DFT results

Crystal & Space group & Case & Method & Result \\
\hline
monoclinic Ga2HgSe3 & C2/m, #12 & (100)-oriented surface & DFT-r2SCAN & specific surface energy 0.05 J/m² \\
monoclinic ordered Sb2Se1.5S1.5 & P2_1/m, #11 & - & r²SCAN+rVV10 with independent particles and HSE06's gap & spread in the absorption edge across light polarizations 0.29 eV; IPA optical dielectric constant 12.50; linear absorption coefficient at a wavelength of 589 nm 7.56 per μm \\
tetragonal ZnNdSbO & P4/nmm, #129 & - & DFT-r2SCAN & ΔEf -1.85 eV per atom \\
hexagonal ZnSc6Te2 & P-62m, #189 & - & Meep, on r²SCAN & polarization extinction ratio (PER) of the wire grid at 365 nm 19.5 dB; WGP transmittance at 365 nm 65 % \\
rhombohedral InZnFe6N2 & R-3m, #166 & (01-12)-oriented surface & DFT-r2SCAN & specific surface energy 1.27 J/m² \\
monoclinic NbTaO2N2 & C2/m, #12 & - & DFT-r2SCAN & compression modulus 220 GPa \\
delafossite YCuO2 & R-3m & - & DFT-HSE06 & calculated smallest direct band-gap energy Eg,dir 4.02 eV; mass per unit volume 5.00 g cm⁻³; signed distance to the hull of all other phases (positive above) -16 meV/atom \\
monoclinic ZnSrF4 & C2/c, #15 & (111)-oriented surface & DFT-r2SCAN & ionisation energy 7.81 eV \\